| Crystal | System | Functional | Remark | Result |
|---|---|---|---|---|
| SiClF2(ads) → SiF2(ads) + Cl(ads) on clean Si-terminated ZrSi2(021), axes c < a < b | - | RPBE//rev-vdW-DF2 | not checked against measurements | reaction energy (each species adsorbed separately) -0.53 eV |
| Li-P co-doped h-BN-like AlN (12.5% Li, 12.5% P of cation sites), constrained to be planar | stress-free, one quasi-random Al36Li6P6N48 cell | DFT-LDA | not checked against measurements | energy relative to the wurtzite phase 121.8 meV per formula unit |